## MgPt in Pm-3m
r2SCAN results
magnetic moment: 0.00 μB/atom

## AgYO2 in R-3m, rhombohedral
r2SCAN results
shear modulus: 31 GPa
Young's modulus: 85 GPa

## TaCeC2 in Pnma, orthorhombic
r2SCAN results
density: 10.01 g/cm³
energy above competing phases: 9 meV/atom
cohesive energy: 7.34 eV/atom
states at Fermi level: 0.59 per eV per atom

## Ta16Ca7PoO48 in Fmm2, orthorhombic
r2SCANh results
magnetic moment: 0.00 μB/atom

## CuAg2AsSe4 in I-4, tetragonal
HSE06 results
calculated least direct gap: 0.41 eV
calculated band gap with spin-orbit coupling: 0.35 eV

## NaLi2Mg6Ga3Te12 in I-42m
r2SCAN+rVV10 results
formation energy: -0.85 eV/atom

## W3TiHf2(11-20) in P63/mmc, hexagonal
r2SCAN results
surface energy: 2.81 J/m2

## Pt6Nb2B in I4/mcm, tetragonal
r2SCAN+rVV10 results
density: 16.64 g/cm³
cohesive energy: 6.63 eV/atom
states at Fermi level: 0.761 per eV per atom

## Zn2SiSe4 in I-4, tetragonal
the study of doping limits (r2SCAN+rVV10, against HSE06's band edges) results
p-type doping limit above the valence-band top: 0.33 eV
n-type doping limit below the conduction-band bottom: 0.77 eV
lower doping limit: 0.33 eV

## W3Ba4S7 in Fm-3m, cubic
r2SCAN results
formation energy: -1.50 eV/atom

## Hf7Sc2N10 in P-1, triclinic
r2SCAN results
magnetic moment: 0.00 μB/atom

## Zn4Ni4CoGe2 in Immm, orthorhombic, slab: large
RPBE results
remark: relaxed again to a volume 12% larger than its try's
adsorption energy of COOH by RPBE: -0.85 eV
adsorption energy of HCOO by RPBE: -1.28 eV
adsorption energy of COOH less that of HCOO by RPBE: 0.43 eV

## CaTiB2O6 in R-3, rhombohedral, interstitial copper
r2SCAN, against HSE06's band edges results
defect's donor level, below the conduction-band bottom: 0.73 eV
defect's deepest level, from the nearer band edge: 1.99 eV

## boron monoselenide in R-3m, rhombohedral
vdW-DF-cx results
formation energy: -0.17 eV/atom

## IrSc6O12 in R-3, rhombohedral
HSE06 results
calculated least direct gap: 2.29 eV

## Fe3O7As in R3m, rhombohedral
r2SCAN results
shear modulus: 52 GPa
Young's modulus: 140 GPa

## kagome iron monostannide(0001) in P6/mmm, hexagonal
r2SCAN results
surface energy: 1.02 J/m2

## Ti5C4N in R-3m, rhombohedral
r2SCAN results
magnetic moment: 0.00 μB/atom

## Ga2HgF6 in Fd-3m, cubic
r2SCAN+rVV10 results
density: 5.85 g/cm³
cohesive energy: 3.90 eV/atom

## SnHgAg2Te4 in P-42m, tetragonal
r2SCAN+rVV10 results
formation energy: -0.13 eV/atom

## Rh2IrS4 in C2/m
r2SCAN+rVV10 results
shear modulus: 88 GPa
Young's modulus: 227 GPa

## CaRb2O2 in Pbcn, orthorhombic
r2SCAN results
formation energy: -1.87 eV/atom

## cubic perovskite strontium metasilicate
G0W0@r2SCAN results
calculated excess of the least direct gap over the band gap by G0W0, before the exciton: 0.74 eV

## Re4CN in P-6m2, element: N, hole: whole
r2SCAN, with a whole hole results
first inflection of the N K edge with a whole hole: 399.0 eV
first peak of the N K edge with a whole hole: 399.6 eV
cross-section at the first peak of the N K edge with a whole hole: 1.967 Mb
tallest peak of the N K edge with a whole hole: 401.4 eV